crystal & symmetry & system & method & remark & result \\
\hline
LaS3Y & P3m1 & ε_[11-20] = -0.5%, uniaxial & MACE-MPA-0+D3(BJ) (machine-learned potential) & - & energy relative to the unstrained structure 0.043 meV per atom; uniaxial normal stress (compression negative) -0.114 GPa \\
GeSiO4 & Cmmm & +2.25% shear strain between [001] and [100] & PBE & - & energy relative to the unstrained structure 2.900 meV per atom; τ 4.622 GPa \\
O8Si3Sn & Cmmm & +2% biaxial (001) strain at constant perpendicular cell length & PBE & doubtful & energy relative to the unstrained structure 9.556 meV per atom \\
CGeSn2 & I2_12_12_1 & (001) in-plane biaxial strain of +3.6% & PBEsol & - & energy relative to the unstrained structure 14.62 meV per atom; average of the two in-plane principal stresses (tension taken as positive) 2.863 GPa \\
HfSnTe4 & I-4 & +2.4% biaxial (001) strain at constant perpendicular cell length & CHGNet 0.3.0 (machine-learned potential) & - & energy relative to the unstrained structure 4.563 meV per atom; average of the two in-plane principal stresses (tension taken as positive) 0.636 GPa \\
Cd2SSe & Pmn2_1 & [100]–[010] shear strain: +3.6% & PBEsol & - & energy relative to the unstrained structure 1.594 meV per atom; τ 0.530 GPa \\
Ge2STe & Pm & (001) in-plane biaxial strain of -1% & PBE & - & energy relative to the unstrained structure 1.557 meV per atom; average of the two in-plane principal stresses (tension taken as positive) -0.958 GPa \\
Ge5Si4Sn & Cm & ε_[001] = +4.5%, uniaxial & PBE & - & energy relative to the unstrained structure 19.33 meV per atom; uniaxial normal stress (compression negative) 5.825 GPa \\